We ran r2SCAN+rVV10 on CsLuMnS3 (Cmcm) and found that its average Bader volume of Cs is 36.3 Å³, its average Bader volume of Lu is 13.7 Å³, its average Bader volume of Mn is 12.8 Å³ and its average Bader volume of S is 31.6 Å³.
We ran r2SCAN+rVV10 on BaGdAgSe3 (Cmcm) and found that its average partial charge on silver by Bader partitioning is 0.12 e, its average partial charge on barium by Bader partitioning is 1.46 e, its average partial charge on gadolinium by Bader partitioning is 1.85 e and its average partial charge on selenium by Bader partitioning is -1.15 e.
We ran r2SCAN+rVV10 on KNa(SH)2 (C2/m) and found that its 3p orbital population per K atom (occupied states) is 6.0, its potassium 3p band centre (filled states only, valence band top at zero) is -12.86 eV, its 1s orbital population per H atom (occupied states) is 0.6, its hydrogen 1s band centre (filled states only, valence band top at zero) is -5.30 eV, its 3p orbital population per S atom (occupied states) is 5.0 and its sulfur 3p band centre (filled states only, valence band top at zero) is -1.57 eV.
When Rb2MgCdF6 (Fm-3m) is calculated with r2SCAN meta-GGA, the K_0 is 71 GPa.
When TaNiIr2 (P4/mmm) is calculated with r2SCAN meta-GGA, the calculated bandgap is 0.0 eV.
We ran r2SCAN meta-GGA on Ba2Zn6GaAl (C2/m) and found that its unscreened plasma energy of the conduction electrons is 3.65 eV, its lowest bare plasma energy over all polarisations is 2.49 eV, its ħω of the lowest plasmon is 10.53 eV, its localized surface plasmon resonance quality factor −ε_1/ε_2 at 633 nm is 0.21, its solar absorptance of an opaque sample is 36 % and its daylight transmission at 10 nm thickness is 22 %.
We ran r2SCAN meta-GGA on W2Ru5Ir (I4/mmm) and found that its average partial charge on tungsten by Bader partitioning is 1.01 e, its average partial charge on ruthenium by Bader partitioning is -0.25 e and its average partial charge on iridium by Bader partitioning is -0.79 e.
When Cr3Ni12Cu (P4/mmm) is calculated with r2SCAN meta-GGA, the Drude plasma energy ħΩ_p is 3.31 eV, the root-mean-square Fermi velocity is 2.15 ×10⁵ m/s, the figure of merit ρ_0λ is 12.0 ×10⁻¹⁶ Ω m², the lowest Drude plasma frequency is 1.78 eV, the ħω_p (max) is 3.85 eV and the ρλ product along the best axis is 9.28 ×10⁻¹⁶ Ω m².